Calculated properties

Calculations on an O atom (in O2; bonded to O, and to 2 Pd of the surface) of reacted O3 (split into O2 (on Pd) and O (on Pd)) on clean Pd(111) surface (surface coverage 0.95 nm⁻²) with r²SCAN ΔSCF on r²SCAN+rVV10 geometries (remark: not checked against measurements; other products may be lower) yield a core-level O 1s binding-energy shift (relative to O bonded to 2 O in gaseous O3, after adding the adsorbate-free surface's work function) of -10.99 eV, an initial-state part of the O 1s shift (relative to O bonded to 2 O in gaseous O3, after adding the adsorbate-free surface's work function) of -4.90 eV and a final-state (screening) part of the O 1s shift (relative to O bonded to 2 O in gaseous O3, after adding the adsorbate-free surface's work function) of -6.09 eV. Calculations on the aqueous cleavage of the Si-Si bond of Si(OH)-Si at a corner of a ten-atom cage cut from silicon and capped with H, as on a (111) face (a cluster model of silicon) by NH2O⁻ (3 further explicit waters, etchant at 1 mol/L, associative path) with ωB97M-V/SMD//B3LYP-D4 (remark: this method missed its lab check; no saddle was found, so a constrained structure stands in for it) yield a ΔG(TS2, Si–Si cleavage) vs. separated reactants at 25 °C of 8.0 kJ mol⁻¹. Calculations on a surface Mo atom (bonded to H and 10 Mo, and to C of the adsorbate; 0.1 Å above the adsorbate-free surface's top heavy atom) beside intact adsorbed Ta(NtBu)(NEt2)3 on clean Mo(110) surface (surface coverage 0.65 nm⁻²) with PBEsol ΔSCF on r²SCAN+rVV10 geometries (remark: its lab check passed, but had no case like this) yield a Mo 3d5/2 BE (vs. EF, one-point calibration to experiment) of 227.71 eV and a ΔBE(Mo 3d5/2) vs. the substrate peak of -0.19 eV. With LDA + Landauer transport, we obtain for Ni at the Σ9 (221)[1-10] symmetric tilt grain boundary in fcc Rh (substituting for Rh, 2.31 solute atoms per nm²) (remark: the same calculation in r2SCAN missed its lab check on pure metals' clean boundaries; what a magnetic solute adds depends strongly on the functional; the functionals differ on the solute's moment; may not be converged; its magnetic state is unsure) a RA_↑ of 0.896 fΩ m² and a specific resistance for spin-down electrons of 0.896 fΩ m². Calculations on a surface O atom (bonded to 2 La, and to Ta of the adsorbate; level with the adsorbate-free surface's top heavy atom) beside the adsorbed product of the step O-H* + O-Ta(NMe2)4* → (O)2Ta(NMe2)3* + HNMe2 (earlier: Ta(NMe2)5 binds at O-H and loses NMe2 as HNMe2) on hydroxylated hexagonal La₂O₃(0001) surface at a coverage of 10.0 OH nm⁻² (surface coverage 0.83 nm⁻²) with r²SCAN ΔSCF on r²SCAN+rVV10 geometries (remark: its lab check passed, but had no case like this; one of several forms of this termination; the surface is metastable, as it has a lower form; the substrate's O line converged slowly; the product may have lower forms) yield an O 1s BE shift from the substrate line (initial-state part only) of 0.46 eV. Calculations on the (O_{C} + Hᵢ) complex in 4H-CSi (quasi-cubic (k) C site, total magnetic moment 0 μB for q = +1 and 1 μB for q = 0, metastable configuration for q = +1) with DD-r²SCAN + one-dimensional multiphonon theory with HSE06 coupling (remark: the carrier changes its orbital on the way; from an extrapolated curve; near or past the s-wave limit, so it only shows fast capture; such values missed their lab check badly, and real capture can be far faster) yield a direct non-radiative multiphonon capture cross-section for electrons at room temperature, defect initially in charge state +1 of 2.2e-13 cm². With DFT-r2SCAN, we obtain for brittle cleavage along a (101̄0) sheet of Fe solutes occupying Al lattice sites in hexagonal AlN (space group No. 186) (wurtzite, 1.62 Fe atoms/nm² (1 per 4 primitive surface cells), charge-neutral supercell, cleaved across an interlayer spacing of 1.79 Å, both faces terminated by Al and N) (remark: not checked against measurements; may depend on the slab's thickness) a change in relaxed work of separation per Fe atom (bulk-to-surface segregation energy, negative if embrittling) of -0.59 eV, a relative change in relaxed W_sep vs. the pure crystal of -3.2 % and a Griffith work of fracture after relaxation (both fracture surfaces together) of 4.69 J/m2. Calculations on the reaction CHCHC* → CHC* + CH* on Al-terminated D023-ZrAl3(110) with harmonic transition-state theory on r²SCAN+rVV10//rev-vdW-DF2 (remark: the same calculation in rev-vdW-DF2 missed its lab check on barriers) yield a log10(kf/s⁻¹) at 200 °C of -0.3, a log10(kf/s⁻¹) at 300 °C of 2.0, a log10(kf/s⁻¹) at 400 °C of 3.7 and a common logarithm of the rate constant of the back reaction in s⁻¹ per site, at 300 °C and unit coverages of 5.1. Calculations on an O atom (bonded to 1 In and 2 Ga; 2.76 Å from the defect) at an O vacancy holding one H (charge +1; as H on metal; the missing O was bonded to 1 In and 2 Ga; nearest metals Ga at 1.6 Å, In at 2.3 Å, Ga at 2.7 Å, Ga at 2.9 Å and Ga at 3.2 Å) in amorphous In-Ga oxide (In:Ga = 1:5) with LAK on r²SCAN geometries (remark: such values missed their lab check; a learned potential made the glass; includes a lasting rearrangement of the glass) yield a ¹⁷O quadrupolar coupling constant C_Q of -4.59 MHz. With HSE06 ΔSCF on r²SCAN+rVV10 geometries, we obtain for a C atom (in C5H5Ru; bonded to H, 2 C and Ru; one of 5 alike) of the adsorbed product of the step O-H* + RuCp2 → O-Ru(C5H5)* + CpH on hydroxylated α-Al2O3(0001), with 15.3 bridging OH per nm² (coverage 0.73 per nm²) (remark: not checked against measurements; the product may have lower forms) a core-level C 1s binding-energy shift (relative to C bonded to H, 2 C and Ru in gaseous RuCp2) of -0.94 eV. Calculations on an O atom (bonded to 2 In and 1 Zn; 3.65 Å from the defect) at interstitial H (charge -1; as H on metal; nearest metals In at 1.9 Å, In at 2.0 Å, Ga at 2.7 Å, In at 3.1 Å and Zn at 3.2 Å) in amorphous mixed oxide of indium, gallium and zinc in the atomic proportions 2:3:1 with DFT-r2SCAN (remark: not checked against measurements; a learned potential made the glass; usually not the lowest form at this charge; includes a lasting rearrangement of the glass; without the cell's charged background, about 0.2 eV higher per unit of positive charge; with the core hole its sign may differ) yield an initial-state O 1s core-level binding energy shift relative to the O average in the defect-free film of -0.06 eV and an initial-state contribution to the O 1s binding energy shift, referenced to the same atom with no defect present of 0.07 eV. With r²SCAN ΔSCF, we obtain for a Te_{As} center in zinc-blende AlAs (charge +1, atom: As with 4 Al at 2.43 to 2.46 Å, 4.1 Å from the defect) (remark: such values missed their lab check; one k-point can split like atoms by about 0.3 eV) an As 3d binding energy shift with respect to the pristine bulk of 0.36 eV, an initial-state term of ΔEB(As 3d) (defective minus perfect crystal) of 0.35 eV and a final-state contribution to the As 3d core-level shift relative to the perfect crystal of 0.01 eV. With r²SCAN+rVV10, we obtain for the 180° ferroelectric domain wall parallel to (010) in the polar orthorhombic (Pca2_1) phase of Hf₀.₈₈₉Y₀.₀₅₆Nb₀.₀₅₆O₂ (wall type with unswitched tetragonal distortion and zero relative shift of the polar layers, one random distribution of the cations, 216 sites in the model) a cell length a (monodomain) of 5.240 Å, a lattice constant b (of a single domain) of 5.030 Å and a unit-cell parameter c in the single-domain state of 5.054 Å. Calculations on a C atom (bonded to 3 F and C) of intact adsorbed CF3COOH on bare cubic TaN(100), distorted (coverage 0.65 per nm²) with RPBE ΔSCF on r²SCAN+rVV10 geometries (remark: its lab check passed, but had no case like this; the thin slab distorts; the surface is metastable, as it has a lower form; the slab is probably too thin, so it may be 0.4 eV off) yield a C 1s BE (vs. EF, one-point calibration to experiment) of 291.68 eV. Calculations on an Ir_{Li} center in trigonal LiNbO₃ with DFT-r2SCAN (remark: the spin is unsure) yield a μ_Ir in the PAW sphere at defect charge state q = +6 of 0.99 Bohr magnetons, a μ_Ir in the PAW sphere at defect charge state q = +5 of 1.52 Bohr magnetons, a μ_Ir in the PAW sphere at defect charge state q = +4 of 1.16 Bohr magnetons and a μ_Ir in the PAW sphere at defect charge state q = +3 of 0.66 Bohr magnetons. Calculations on gaseous RhH(CO) (name: carbonylhydridorhodium) with G0W0@ωB97X-D3(BJ)//ωB97X-D3(BJ) (remark: not checked against measurements) yield an electron binding energy of occupied level 1, numbered downward from the highest with degenerate levels taken together of 7.9 eV, an electron binding energy of occupied level 2, numbered downward from the highest with degenerate levels taken together of 8.7 eV, an electron binding energy of occupied level 3, numbered downward from the highest with degenerate levels taken together of 9.2 eV, an electron binding energy of occupied level 4, numbered downward from the highest with degenerate levels taken together of 9.9 eV, an electron binding energy of occupied level 5, numbered downward from the highest with degenerate levels taken together of 12.2 eV and an electron binding energy of occupied level 6, numbered downward from the highest with degenerate levels taken together of 15.5 eV.